Q: What does DFT-PBEsol give for Ti3Ir2PtAl3 (#189)?
A: The formation enthalpy is -0.88 eV/atom.

Task: estimate the DFT-PBEsol result for SrPbMgO2ICl (#8).
Answer: formation enthalpy -1.98 eV/atom

Task: estimate the DFT (LDA) result for CaV2O6 (C2/m) (remark: doubtful: it includes the strain energy of another functional's geometry).
Answer: formation enthalpy -2.89 eV/atom
In the lab, CaV2O6 (C2/m) shows a formation enthalpy of -2329.3 kJ/mol (single crystal, 298 K).

Task: estimate the DFT-PBEsol result for LaAg2Au2 (Immm).
Answer: formation enthalpy -0.40 eV/atom

Task: estimate the DFT-PBEsol result for CuInSe2 (copper indium selenide) (#115).
Answer: formation enthalpy -0.40 eV/atom
In the lab, CuInSe2 (I-42d) shows a formation enthalpy of -200 kJ/mol.

Q: What does PET-OMat-S+D3(BJ) (machine-learned potential) give for Au2InAlTe4 (I-4)?
A: The formation enthalpy is -0.17 eV/atom.

Task: estimate the DFT-r2SCAN result for In2AlGa3P4Sb2 (#8).
Answer: formation enthalpy -0.29 eV/atom

Q: What does DFT-r2SCAN give for LiNbSeO6 (#146) (remark: doubtful: two programs disagree under PBEsol)?
A: The formation enthalpy is -1.75 eV/atom.